First-principles data

GGA-PBEsol run on ScCu9Ga2 (R-3m), Si substituting for Ga, 1 in 8 finished: substitution energy E_sub = 0.44 eV